DFT results

Crystal  Symmetry  Theory  Result
tetragonal Ta2W5  No. 139  GGA-PBEsol  lowest Γ-point phonon frequency excluding acoustic modes (imaginary reported as negative) 74.35 cm⁻¹
cubic Ni3AuIn8  No. 221  vdW-DF-cx  E_form -0.04 eV per atom
Ta7NbMo4  I4/mmm  r²SCAN  density 14.10 g/cc; ⟨d_NN⟩ 2.786 Å; unit cell dimension a 4.575 Å; unit-cell edge length c 19.62 Å; mean Ta–neighbor distance (8 nearest neighbors) 2.830 Å; mean Nb–neighbor distance (8 nearest neighbors) 2.805 Å
K2NiF4-type Ca2SiO4  I4/mmm  HSE  lowest Γ-point phonon frequency excluding acoustic modes (imaginary reported as negative) 197.9 cm⁻¹